First-principles data

Task: estimate the MACE-MPA-0 (machine-learned potential) result for TaBAsO (space group P4/nmm) (remark: doubtful: it relaxed to a cell whose proportions differ from the given one's by over 8%).
Answer: lowest zone-centre optic mode frequency (negative when imaginary) -567.4 cm⁻¹

Task: estimate the HSE result for ZrCu4Zn (space group F-43m).
Answer: lowest zone-centre optic mode frequency (negative when imaginary) 97.83 cm⁻¹

Task: estimate the EAM (force field) result for Co2AgAl (space group P4/mmm).
Answer: lowest zone-centre optic mode frequency (negative when imaginary) 136.2 cm⁻¹

Q: What does rigid-ion Morse (force field) give for CaSn2O5 (space group C2/c)?
A: The lowest zone-centre optic mode frequency (negative when imaginary) is -123.4 cm⁻¹.

Task: estimate the PET-MAD-S 1.6 (machine-learned potential) result for CdZn3S2Se2 (space group Pmm2).
Answer: lowest zone-centre optic mode frequency (negative when imaginary) 47.17 cm⁻¹

Q: What does MACE-MPA-0 (machine-learned potential) give for Ge5S7 (space group C2/m)?
A: The lowest zone-centre optic mode frequency (negative when imaginary) is -90.83 cm⁻¹.

Task: estimate the GGA-PBEsol result for ScNi2 (space group Fd-3m).
Answer: lowest zone-centre optic mode frequency (negative when imaginary) 112.7 cm⁻¹

Q: What does PET-OMat-S (machine-learned potential) give for LiCu3ZrTe4 (space group P-43m)?
A: The lowest zone-centre optic mode frequency (negative when imaginary) is 55.01 cm⁻¹.

Task: estimate the MACE-MPA-0 (machine-learned potential) result for Ni7AuIn4 (space group P-6m2).
Answer: lowest zone-centre optic mode frequency (negative when imaginary) -66.17 cm⁻¹

Task: estimate the GGA-PBEsol result for Sb2GaPAs2 (space group Imm2).
Answer: lowest zone-centre optic mode frequency (negative when imaginary) 52.26 cm⁻¹

Q: What does PET-OMat-S (machine-learned potential) give for Y2Mn3OsSi4 (space group P-4m2)?
A: The lowest zone-centre optic mode frequency (negative when imaginary) is 99.92 cm⁻¹.

Task: estimate the PET-OMat-S (machine-learned potential) result for NaLiCrO4 (space group I-4).
Answer: lowest zone-centre optic mode frequency (negative when imaginary) 114.3 cm⁻¹

Q: What does PET-MAD-S 1.6 (machine-learned potential) give for calcium bromide chloride (space group Cmmm)?
A: The lowest zone-centre optic mode frequency (negative when imaginary) is 10.26 cm⁻¹.

Task: estimate the PET-OMAD-S (machine-learned potential) result for Sc5SiTe4 (space group I4/m).
Answer: lowest zone-centre optic mode frequency (negative when imaginary) 59.90 cm⁻¹

Task: estimate the DFT-LDA result for Au2HgSiS2Se2 (space group Fmm2).
Answer: lowest zone-centre optic mode frequency (negative when imaginary) -27.98 cm⁻¹

Q: What does HISS give for trimanganese silicide (space group Pm-3n) (remark: doubtful)?
A: The lowest zone-centre optic mode frequency (negative when imaginary) is 72.76 cm⁻¹.